formula	symmetry	case	theory	surface energy per unit area [J/m2]
PrSn2	Cmmm	(151) surface	DFT (r2SCAN)	0.62
Zn<sub>2</sub>TlSb<sub>2</sub>(1 1 0)	I4cm	-	DFT (r2SCAN)	0.32
Fe<sub>6</sub>Co(11-20)	R-3m	-	DFT (r2SCAN)	2.58
Tl6IO12	R-3	(01-12) surface	DFT (r2SCAN)	0.67
Ba<sub>2</sub>GeAs<sub>2</sub>(2 2 -1)	P2<sub>1</sub>/c	-	DFT (r2SCAN)	0.50
RbH2I3O9	P1	(001) surface	r2SCAN+rVV10	0.40
TlSc<sub>4</sub>S<sub>3</sub>(10-12)	P6<sub>3</sub>/mmc	-	DFT (r2SCAN)	0.97
Y3AuO	Pnma	(100) surface	r2SCAN+rVV10	1.41
CuAlP2S6	R3	(0001) surface	r2SCAN+rVV10	0.16
AgPbI3	Cmc21	(041) surface	r2SCAN+rVV10	0.20
Ta<sub>2</sub>Nb<sub>2</sub>C<sub>3</sub>(1 0 1)	C2/m	-	DFT (r2SCAN)	2.24
Mg2ZnS3	Cmc21	(100) surface	DFT (r2SCAN)	0.56